DFT results

Crystal & Symmetry & Case & Functional & Result \\
\hline
MoCo2Pt & I4/mmm & at 5 GPa & PBEsol & unit-cell edge length a 4.222 Å; lattice parameter c 5.581 Å; mass density 13.65 g cm⁻³; average distance from each atom to its closest neighbor 2.531 Å \\
MgCdSeTe & R3m & - & GW (G0W0@r²SCAN) & computed band gap 2.17 eV \\